According to r2SCAN+rVV10, Mo3 N6 Ti1 V2 in P3m1, #156 has a computed energy band gap of 0.00 eV.
At the r²SCAN level, PdSn3P4 in I-42m shows an average volume per atom of 24.1 A^3/atom.